DFT results

Ti4Nb4C5N3 (R-3m) | r²SCAN | shear elastic modulus 203 GPa | Young's modulus E 496 GPa
rhombohedral Cs8Pb7GeO12 (R3, No. 146), temperature: 300 | Boltzmann equation in PET-MAD, on a structure that the potential relaxed and DFT didn't | orientationally averaged κ_ph at T = 300 K from the BTE with MLIP force constants 0.72 W/m·K | BTE-calculated κ_latt in the direction of easiest heat flow at 300 K (ML interatomic potential) 0.73 W/m·K | LTC in the most thermally resistive direction at 300 K from the phonon Boltzmann equation with MLIP force constants 0.72 W/m·K | κ_L anisotropy (max/min) at 300 K from the phonon BTE with an ML potential 1.01 | average isotopically pure lattice thermal conductivity at 300 K (BTE, machine-learning potential) 0.72 W/m·K | average fractional linewidth Γ/ω at T = 300 K from the phonon BTE with an ML potential 6.14 %
tetragonal TiV4C (I4/mmm, No. 139) | r²SCAN | E_f -0.31 eV atom⁻¹
SrZn2As2 (P-3m1) | HSE06 | calculated E_gap 1.15 eV
trigonal HfNS (P-3m1, No. 164) | r²SCAN+rVV10 | magnetic moment 0.00 μB per atom
ZnPt2O5 (Pnma) | HSE06 | E_f -0.72 eV atom⁻¹
hexagonal RbRhTe2 (P6_3/mmc, No. 194) | HSE06 | calculated lowest direct bandgap 1.36 eV | calculated band gap with SOC 0.66 eV
trigonal Lu4In2O9 (P-3c1, No. 165) | HSE06 | magnetic moment 0.00 μB per atom
hexagonal Nd(OH)3 | the Bethe-Salpeter equation (on r²SCAN's bands) | lowest singlet exciton binding energy from the Bethe–Salpeter equation 0.667 eV | first bright exciton energy above S_1 0.000 meV | energy of the first non-dark singlet exciton relative to the lowest singlet 0.000 meV | total oscillator strength density of the lowest-lying bright exciton 1.24 per nm³ | polarization-maximized oscillator strength of the lowest bright excitonic transition 3.7 per nm³
orthorhombic LaNb2O6 (Pmma, No. 51) | r²SCAN | polarization-dependent reflectance difference (633 nm) 6 points
triclinic K3Ge (P1, No. 1) | r²SCAN | bulk modulus K 4 GPa
tetragonal HgZnTe2 (I-42d, No. 122), temperature: 900, phases: crystal | r²SCAN | DFT-MD volume of the crystalline solid at 900 K 32.86 A^3/atom
B3 ZnO, (110) slab | r²SCAN | E_vac − E_VBM 6.08 eV; vs measured: ZnO (P63mc): ionisation energy = 7.82 eV (photothreshold)
monoclinic KLiCrO4 (Cc, No. 9) | r²SCAN | magnetic moment 0.00 μB per atom
monoclinic ZnAl3SiN5 (Cm, No. 8) | r²SCAN | static dielectric constant 8.6
cubic BaPd3Ti4O12 (I23, No. 197) | r²SCAN | volume per atom 11.0 A^3/atom
CsHgScSe3 (P21/m) | HSEsol | E_f -1.30 eV atom⁻¹
CaScB3O7 (P21) | r²SCAN, harmonic | lowest zone-centre optical mode frequency calculated with r2SCAN (negative if imaginary) 153 cm-1 | highest Γ-point phonon frequency without LO-TO splitting (r2SCAN) 1164 cm-1 | minimum r2SCAN phonon frequency at cell-doubling zone-boundary points (negative if imaginary) 115 cm-1 | most negative vibrational frequency with the r2SCAN meta-GGA (0 if all frequencies are real) 0 cm-1 | ω_max (r2SCAN) 1334 cm-1 | average phonon frequency ⟨ω⟩ calculated with r2SCAN 574 cm-1
orthorhombic CuAsTe (Pnma, No. 62) | HSE06 | volumetric mass density 5.89 g/cm³ | signed distance to the hull of all other phases (positive above) -3 meV/atom
Ti4NbO5 (C2/m) | r²SCAN | magnetic moment 0.00 μB per atom
monoclinic Bi4Se5S (P2_1/m, No. 11), (20-1) slab | r²SCAN+rVV10 | E_surf 0.37 J/m²
hexagonal AlSb (P6_3mc, No. 186) | r²SCAN | r2SCAN-BTE phonon thermal conductivity at 300 K, maximised over all directions 50.90 W/m·K
Th4TiGe4MoN14 (P-4), share: 15 | PBE0 with 15% exact exchange | band gap calculated using PBE0 with 15% Hartree–Fock exchange 2.93 eV
orthorhombic SmGaS3 (Pnma, No. 62) | r²SCAN | volumetric mass density 4.89 g/cm³ | signed distance to the hull of all other phases (positive above) 74 meV/atom